AlAs (110) with a BiPO$_4$ (10$\bar{1}$0) overlayer
functional: r2SCAN+rVV10
W$_{sep}$: 1.14 J/m2
interface dipole potential step ΔV: -0.09 eV